Calculations on a K(C) center in 3C-SiC (charge state +3) with HSE (remark: from a small supercell, whose images affect the defect strongly) yield an on-site force constant of K (in any direction) of 6.2 eV/Å².